First-principles data

[r²SCAN on HSE06 geometries] zinc-blende GaP [F-43m], Si on Ga's site next to Te on P's site, charge +1, spin 1/2, about C3v symmetry, nucleus: P with 4 Ga at 2.36 Å, 5.52 Å from the atom with the most spin, mean of 3 alike (remark: this charge is never the stable one; the isotropic part lacks core polarization): isotropic hfcc a(³¹P) = 46.5 MHz, b(³¹P) (A∥ = a + 2b) = 3.41 MHz